Simulation summary

MgO(111), hydroxylated, bridging OH at 13.1 per nm², etch step *Mg + *OH + HF(g) + H2O(g) → *Mg-F + H2O(g) + H2O(g) (HF turning OH into H2O, with H2O as the proton's relay), 0.91 nm² supercell by r²SCAN+rVV10 => length of the new Mg-F bond in the product 1.99 Å